PBE segregation energy in McLean's isotherm gives Al with 0.155% Y, 120 nm grains and Σ5(310) boundaries a solute content of the grain interiors of 0.049 at%.

r2SCAN+rVV10 gives the AlTbCl₆ (101̄1) surface (R3̄) an adsorption energy of CO calculated with this run's functional of -0.48 eV.

r2SCAN meta-GGA predicts that BiRh2Te2 (P63/mmc) has an enthalpy of formation of -0.32 eV per atom.

PET-MAD (on structures that it relaxed, not DFT) gives the Rh₃CaB₂ (101̄0) surface (P6/mmm) a dissociative adsorption barrier of gas-phase N₂ (MLIP, on MLIP-relaxed structures) of 1.06 eV and a N₂ dissociation barrier from the adsorbed state, with energies and relaxed structures from a machine-learned interatomic potential of 2.17 eV.